First-principles data

Calculations on YHfIrO₆ [P3̄1c, No. 163] with r2SCAN yield a main component V_zz of the EFG tensor at O of 9.04 ×10²¹ V/m², an EFG asymmetry (O) of 0.40, an O NQCC (absolute value) of 5.60 MHz and a highest ν_NQR(O) of 1.63 MHz.
With r2SCAN, we obtain for AgSnSe2 [P4/mmm] a width of the hyperbolic frequency range of 0.39 eV and an average imaginary part of the interband relative permittivity (800–2500 nm) of 13.